Rh6LaGe4 (P-6m2), DFT-r2SCAN optimised crystal structure
functional: LAK
Sharvin conductance per unit area through the (0001) plane: 0.401 ×10¹⁵ S/m²
Sharvin conductance per unit area through the (10-10) plane: 0.308 ×10¹⁵ S/m²
Sharvin conductance per unit area through the (11-20) plane: 0.310 ×10¹⁵ S/m²
Sharvin conductance per unit area through the (10-11) plane: 0.363 ×10¹⁵ S/m²

L12 Ir3Sc, DFT-r2SCAN optimised crystal structure
functional: GGA-PBEsol
Sharvin conductance per unit area through the (001) plane: 1.23 ×10¹⁵ S/m²
Sharvin conductance per unit area through the (110) plane: 1.22 ×10¹⁵ S/m²
Sharvin conductance per unit area through the (111) plane: 1.22 ×10¹⁵ S/m²

V3Ta2Si (P6_3/mmc), DFT-r2SCAN optimised crystal structure
functional: HSE
Sharvin conductance per unit area through the (0001) plane: 0.647 ×10¹⁵ S/m²
Sharvin conductance per unit area through the (10-10) plane: 0.448 ×10¹⁵ S/m²
Sharvin conductance per unit area through the (11-20) plane: 0.453 ×10¹⁵ S/m²
Sharvin conductance per unit area through the (10-11) plane: 0.518 ×10¹⁵ S/m²

InPdCa (Pnma), r2SCAN cell and atomic positions, with c > a > b
functional: HSE
Sharvin conductance per unit area through the (111) plane: 0.515 ×10¹⁵ S/m²